crystal & system & method & remark & core-level Hf 4f7/2 binding-energy shift (relative to the substrate's own line) [eV] \\
\hline
amine-functionalized monoclinic HfO$_2$(001) bearing 3.8 bridging NH$_2$ and 3.8 bridging OH groups per square nanometer & surface Hf atom (bonded to 5 O and N, and to F of the adsorbate; 1.1 Å below the adsorbate-free surface's top heavy atom; one of 2 alike) beside reacted hexafluorobutadiene (split into C4F5 (on O) and F (on Hf)), coverage 0.95 per nm² & HSE06 ΔSCF on r²SCAN+rVV10 geometries & its lab check passed, but had no case like this; the surface is metastable, as it has a lower form; other products may be lower; less sure for a transition metal in a compound & -0.18 \\